Calculated properties

At the TASK level, ordered Ta0.5Nb0.5CoSi (space group P-4m2) ((001)-plane biaxial strain: +1.5%) shows a computed band gap Eg of 1.24 eV.
According to AM05, Ge3C (space group R-3m) ((0001)-plane biaxial strain: +0.8%) has a DOS within ~0.2 eV of EF of 0.070 states/eV per atom.